| crystal | system | theory | remark | result |
|---|---|---|---|---|
| substitutional tin (Sn_Ga) with additional hydrogen near the a-HfO2/a-InGa3Zn2O8 heterointerface | 1.2 Å into the amorphous InGa3Zn2O8 from interface 1 | HISS | one site in one model; one charge is only metastable; includes a wider rearrangement of the stack; the same calculation in HSE06 missed its lab check | trap energy E_T − E_V for the +2/+1 transition, with respect to the a-InGa3Zn2O8 valence band 5.25 eV |
| Al-site Zn near the a-Al2O3/a-InGa3Zn2O8 interface | 0.2 Å into the amorphous Al2O3 from interface 2, at a site bonded to 4 O | HSE06 | one site in one model; involves a charge at which the stack's own anions bond to each other; this method missed its lab check | trap energy E_T − E_V for the +1/-1 transition, with respect to the a-InGa3Zn2O8 valence band 1.47 eV; (+1/-1) charge transition level below the CBM of amorphous InGa3Zn2O8 1.39 eV; trap energy E_T − E_V for the +1/-1 transition, with respect to the a-Al2O3 valence band 1.10 eV; (+1/-1) charge transition level below the CBM of amorphous Al2O3 4.33 eV |